DFT results

monoclinic Pt$_{2}$Ni$_{2}$GeSi$_{3}$ in Pm, No. 6, uniaxial strain ε = +0.75% along [100] / PBE / unit-cell parameter a 5.493 angstrom / unit-cell parameter b 3.492 angstrom / length of lattice vector c 5.931 angstrom / theoretical density 9.700 g cm⁻³ / mean NN distance 2.350 angstrom / minimum distance from Ni to its nearest neighbors 2.323 angstrom
Mo$_{2}$S$_{3}$Se, isolated sheet, -1.5% uniaxial strain along the shortest lattice vector / PBE / conduction-band effective mass 0.54 m_0
tetragonal NbP in I4$_{1}$md, No. 109, uniaxial strain ε = +1.6% along [110] / r2SCAN / average strain perpendicular to the loading direction -0.365 %
orthorhombic HfSiO$_{4}$ in Cmmm, No. 65 / PBEsol / lowest optical phonon frequency at Γ (imaginary shown as negative) 140.0 cm^-1
hexagonal TaNbC$_{2}$ in P$\bar{6}$m2, No. 187, (10$\bar{1}$0) plane strained biaxially by +2.25% / LDA / DOS at E$_{F}$ 0.828 states/eV per atom / mean carrier speed at the Fermi energy 3.623 10⁵ m/s
CdI2-type MgBr$_{2}$ / r2SCAN+D4 / theoretical energy gap 5.23 eV [measured: band gap = 8.2 eV]
orthorhombic SnGe$_{2}$SiO$_{8}$ in Cmm2, No. 35 / r2SCAN / ΔE vs. Cmmm order 7.984 meV per atom
monoclinic Zr$_{2}$Sn$_{3}$Se$_{10}$ in C2/m, No. 12, (100) plane strained biaxially by +3% / r2SCAN+rVV10 / mean atomic volume 27.5 Å³/atom